At the r²SCAN+rVV10 with PBEsol's Born charges and ε∞ level, (La, Na) co-doped BaTiO$_{3}$ perovskite (1 La and 1 Na on Ba sites per 8 f.u.) (lowest-energy configuration found, relaxed at zero stress, space group Cm, pseudocubic axes a ≤ b ≤ c, single domain, clamped, 0 K) (remark: this method missed its lab check; functionals disagree over twofold along one direction; the cell is polar, so this may be a frozen ferroelectric's response; its force constants are noisier than usual) shows a smallest eigenvalue of the static dielectric tensor of 44.7, a median eigenvalue of the static permittivity tensor ε$_{s}$ of 92.2 and a maximum static dielectric eigenvalue ε$_{max}$ of 137.

At the DFT-PBEsol level, BaTiO$_{3}$ perovskite (1 Y replacing Ti, 1 H interstitial, 8-f.u. cell) (lowest-energy configuration found, zero stress, space group P1, pseudocubic axes a ≤ b ≤ c, single-domain response at 0 K and constant strain) (remark: the same calculation in r2SCAN+rVV10 missed its lab check; the cell is polar, so this may be a frozen ferroelectric's response) shows a smallest eigenvalue of the static dielectric tensor of 24.3, a median eigenvalue of the static permittivity tensor ε$_{s}$ of 36.2 and a maximum static dielectric eigenvalue ε$_{max}$ of 55.8.